Calculated properties

According to LDA, a (010)-oriented Ga3P2As surface in Imm2 (film 5.8 angstroms in thickness) has a surface energy per unit area of 1.04 J m-2.
According to WC, a (11-20)-oriented InGa2As3 surface in P3m1 (film 8.4 angstroms in thickness) (remark: doubtful: it includes the strain energy of another functional's geometry) has a surface energy per unit area of 0.59 J m-2.
According to SevenNet-0 (machine-learned potential), a (100)-oriented PbSnSe2 surface in P4/nmm (film 6.5 angstroms in thickness) has a surface energy per unit area of 0.34 J m-2.
According to PET-MAD-S 1.6 (machine-learned potential), a (111)-oriented cubic CaF2 surface (film 9.6 angstroms in thickness) has a surface energy per unit area of 0.50 J m-2. Experimentally, it has a surface energy of 0.45 J/m² (fluorite, single crystal, (111) face, cleavage).
According to PBE, a (11-20)-oriented InGaPAs surface in R3m (film 6.2 angstroms in thickness) has a surface energy per unit area of 0.59 J m-2.
According to PBE, a (11-20)-oriented PtTe surface in R-3m (film 7.9 angstroms in thickness) (remark: doubtful: it includes the strain energy of another functional's geometry) has a surface energy per unit area of 0.73 J m-2.
According to PBEsol, a (010)-oriented Pt3Ge surface in C2/m (film 7.8 angstroms in thickness) has a surface energy per unit area of 2.06 J m-2.
At the PBEsol level, a (11-20)-oriented InGaO3 surface in R3c (film 5.3 angstroms in thickness) shows a surface energy per unit area of 1.22 J m-2.
At the MACE-MPA-0+D3(BJ) (machine-learned potential) level, a (11-20)-oriented ZnSiN2 surface in P3m1 (film 6.1 angstroms in thickness) shows a surface energy per unit area of 1.45 J m-2.
At the PBE+rVV10L level, a (010)-oriented WMoGeSi3 surface in Amm2 (film 9.1 angstroms in thickness) (remark: doubtful: it includes the strain energy of another functional's geometry) shows a surface energy per unit area of 2.38 J m-2.
According to PET-OMat-S (machine-learned potential), a (110)-oriented rock-salt BaS surface (film 9.1 angstroms in thickness) has a surface energy per unit area of 0.61 J m-2.
According to PBE+D3, a (10-11)-oriented In2S3 surface in R-3c (film 8.2 angstroms in thickness) (remark: doubtful: it includes the strain energy of another functional's geometry) has a surface energy per unit area of 0.25 J m-2.
According to r2SCAN, a (10-10)-oriented Au5CuSn6 surface in P-3m1 (film 3.7 angstroms in thickness) (remark: doubtful: it includes the strain energy of another functional's geometry) has a surface energy per unit area of 0.56 J m-2.
At the RPBE level, the (010) surface of TaNbWC3 in Imm2 (6.7 Å film) (remark: doubtful: it includes the strain energy of another functional's geometry) shows a surface energy per unit area of 1.13 J m-2.
According to PBEsol, a (100)-oriented Mn2AlB2 MAB phase surface (film 10.1 angstroms in thickness) has a surface energy per unit area of 3.53 J m-2.
At the PBEsol level, a (010)-oriented Y2Sc2AlPN4 surface in Imm2 (film 9.1 angstroms in thickness) shows a surface energy per unit area of 1.01 J m-2.
At the PBEsol level, a (100)-oriented Ni3Fe surface in Pmmn (film 8.0 angstroms in thickness) shows a surface energy per unit area of 2.36 J m-2.
According to LDA, a (101)-oriented CoNiSi4 surface in P4/mmm (film 6.2 angstroms in thickness) (remark: doubtful: it includes the strain energy of another functional's geometry) has a surface energy per unit area of 1.57 J m-2.
At the MACE-MPA-0+D3(BJ) (machine-learned potential) level, a (110)-oriented GaAs surface (film 10.0 angstroms in thickness) shows a surface energy per unit area of 0.83 J m-2. When it is measured, the surface energy is 0.86 J/m² (zinc-blende, (110) face).
At the PBE level, a (11-20)-oriented Sn2SiC surface in R3m (film 5.8 angstroms in thickness) (remark: doubtful: it includes the strain energy of another functional's geometry) shows a surface energy per unit area of 0.64 J m-2.
At the PBEsol level, a (11-20)-oriented hexagonal ZnS surface (film 7.6 angstroms in thickness) shows a surface energy per unit area of 0.48 J m-2.
At the EAM (force field) level, a (110)-oriented Ag surface (film 7.1 angstroms in thickness) shows a surface energy per unit area of 0.76 J m-2. In experiments on Ag (Fm-3m), the mean surface energy is 1.14 J/m².
According to PET-OMat-S (machine-learned potential), the (100) surface of AgAuPdSn in Pmn21 (7.0 Å film) has a surface energy per unit area of 0.64 J m-2.
At the PET-OMAD-S+D3(BJ) (machine-learned potential) level, the (100) surface of MgPbO2 in P4/nmm (4.8 Å film) shows a surface energy per unit area of 1.68 J m-2.
At the PBE level, a (100)-oriented ordered Cd0.2Zn0.8Te surface in I-4m2 (film 4.4 angstroms in thickness) shows a surface energy per unit area of 0.18 J m-2.
According to PBEsol, a (001)-oriented α-Sr2VO4 surface in I4/mmm (film 12.6 angstroms in thickness) has a surface energy per unit area of 0.67 J m-2.
At the PET-MAD-S 1.6 (machine-learned potential) level, a (11-20)-oriented ordered InP0.5Sb0.5 surface in P3m1 (film 8.9 angstroms in thickness) shows a surface energy per unit area of 0.40 J m-2.
At the PBE level, a (100)-oriented Sr2ZrTiO6 surface in I4/m (film 11.4 angstroms in thickness) shows a surface energy per unit area of 0.92 J m-2.
At the LDA level, a (001)-oriented TiO2-II surface in Pbcn (film 7.3 angstroms in thickness) shows a surface energy per unit area of 1.64 J m-2. In the lab, TiO2 (rutile, P42/mnm) shows a mean surface energy of 2.2 J/m² (calorimetry).
At the SevenNet-0 (machine-learned potential) level, the (100) surface of MnP-type PdSi in Pnma (11.1 Å film) shows a surface energy per unit area of 1.05 J m-2.
At the Stillinger-Weber (force field) level, a (110)-oriented zinc-blende HgTe surface (film 11.5 angstroms in thickness) shows a surface energy per unit area of 0.42 J m-2.
At the MACE-MPA-0 (machine-learned potential) level, a (001)-oriented epsilon-FeSi surface in P2_13 (film 8.8 angstroms in thickness) shows a surface energy per unit area of 2.09 J m-2.